r²SCAN+U shifted to the HSE06 gap gives monoclinic CoAgF3 in C2/m a refractive index n (λ → ∞) of 1.67, an ε_∞ of 2.78, a RI at 589 nm of 1.70, a zero-frequency electronic birefringence Δn(0) of 0.077, a birefringence Δn at 589 nm of 0.092 and an Abbe value of 30.
DFT-r2SCAN predicts that tetragonal RuNiHf2Sb2 in I-42d has a hole effective mass in the ab plane of 0.67 mₑ and a c-axis hole effective mass of 0.66 mₑ.